- ScYN₂ (space group R3̄m): GGA-PBEsol computed band-gap energy 0.0 eV
- YSrO(001) surface (space group C2/m), d_slab = 7.8 Å: GGA-PBEsol γ_surf 0.6 J/m^2
- cubic MgO₂, arsenic dopant on a magnesium site, 1 in every 16 substituted: GGA-PBEsol (remark: doubtful: the cell's symmetry or starting geometry may have kept it from a lower structure) largest local magnetic moment (spin contribution) 0.060 μB
- PtCoIr₂ (space group R3m), neutral cobalt-on-platinum antisite, 36-atom supercell: r²SCAN density of states within about 0.4 eV of the Fermi energy 1.058 states/eV per atom, spin polarisation near the Fermi level -19.48 %, net μ_spin per cell 21.46 μB, largest local magnetic moment (spin contribution) 2.189 μB
- L12 TiAl3 (space group Pm-3m): PBEsol+DMFT largest screened d-shell local moment in the paramagnetic phase 0.162 μB, maximum instantaneous local moment of a d shell 1.655 μB, m*/m_band 1.128
- Mg14YSn (space group Amm2): r²SCAN density of states within about 0.4 eV of the Fermi energy 0.421 states/eV per atom
- CuFrAs(010) surface (space group C2/m), d_slab = 4.1 Å: GGA-PBEsol density of states within about 0.2 eV of the Fermi energy 1.165 states/eV per atom
- VTiO₃ (space group R3c): GGA-PBEsol (remark: not the ground state; doubtful) V₂O₃–Ti₂O₃ mixing energy (R3̄c endmembers as reference) -2.085 meV atom⁻¹
- SiSe₂ (space group P2₁/c), rhenium dopant on a silicon site (site 2 of 2), 1 in every 8 substituted: HSE06+D3(BJ) net μ_spin per cell 1 μB
- YGeBi (space group Cmcm), neutral vacancy on the yttrium sublattice, 30-atom cell, chemical potentials of the pure elements: GGA-PBEsol (remark: doubtful) defect formation enthalpy ΔHf 3.4 eV
- LiZnBO3 (space group P-1), Ge substituting for B (site 2 of 2), 1 in 8: r²SCAN substitutional energy 4.3 eV
- Ta3W4Mo (space group P4/mmm), (110) surface, 9.0 Å film: GGA-PBEsol γ_surf 3.2 J/m^2